Simulation summary

LAK on r2SCAN geometries predicts that an O atom (neighbours Ga at 1.77 Å (which has 4 O), Zn at 1.96 Å (4 O), Zn at 1.99 Å (4 O); 3.01 Å from the defect) at an O vacancy holding one H (charge -1; as H on metal; the missing O was bonded to 2 Ga and 1 Zn; nearest metals Ga at 1.8 Å, Zn at 2.0 Å, Ga at 2.8 Å, Zn at 3.1 Å and Zn at 3.6 Å) in amorphous InGaZnO4 of low density (5.24 g/cm³) (remark: such values missed their lab check; a learned potential made the glass; it may ionize in a larger cell; metals trap two of the electrons, and in HSE06 such forms are almost never as stable as charge +1) has a ¹⁷O quadrupolar coupling constant C_Q of -4.43 MHz and a quadrupolar asymmetry of 0.89.